r²SCAN predicts that a Zn atom (neighbours O at 1.87, 1.97 and 1.99 Å; H at 1.91 Å; nearest metal In at 3.02 Å; 1.91 Å from the defect) at an O vacancy holding one H (charge +1; as H on metal; the missing O was bonded to 3 In and 1 Zn; nearest metals Zn at 2.0 Å, In at 2.2 Å, In at 2.5 Å, In at 2.5 Å and In at 3.6 Å) in amorphous phase of In-Ga-Zn-O with 3:1:2 cation stoichiometry (remark: such values missed their lab check; a learned potential made the glass; the sign means little, as η is near 1) has an electric quadrupole interaction constant C_Q(⁶⁷Zn) of 34.3 MHz and a η_Q of 0.94.